Compound, Symmetry, Theory, States at the Fermi level [per eV per atom]
CaAu5In, "I-4m2, No. 119", r2SCAN, 0.31
Rh2GeSb, "Pmc2_1, No. 26", r2SCAN, 0.15
Sc2RhAg, Fm-3m, r2SCAN, 0.62
VOTe, "Pmmn, No. 59", r2SCAN+rVV10, 0.31
MgMnRhCu, I-4m2, r2SCAN, 0.26
Ba2Pt8P, Amm2, r2SCAN, 0.38
Ca2MgAu3Zn4, P-4m2, r2SCAN, 0.42
YMgPd6, P4/mmm, r2SCAN, 0.85
La6P2Te3S, C2/m, r2SCAN+rVV10, 0.41
Ba3Pd2Ag4, "C2/m, No. 12", r2SCAN, 0.34
Sc12Co6Bi, Im-3, r2SCAN, 0.38
Fr3Mn2O8, "R-3m, No. 166", r2SCAN+U, 0.53
SrCa2MgAu4, R-3m, r2SCAN, 0.59
La2MgN, Imma, r2SCAN+rVV10, 0.84
ScPt2Au, "I4/mmm, No. 139", r2SCAN, 0.33
Sr2Zn4AlSi3, "P-4m2, No. 115", r2SCAN, 0.21
La3Rh8Sn, "R3m, No. 160", r2SCAN, 0.71
Chevrel-phase Mo3Te4, -, r2SCAN, 0.31
Y5Ge4, "Cmce, No. 64", r2SCAN, 0.43
BaMgPt2Si2, "P-3m1, No. 164", r2SCAN, 0.41
Tb2Pt7In16, "Cmmm, No. 65", r2SCAN, 0.40
WRh8, "I4/mmm, No. 139", r2SCAN, 0.96
La2Pd4Al3Sn, "P-4m2, No. 115", r2SCAN, 0.60
Pt3AgB, "Imm2, No. 44", r2SCAN, 0.30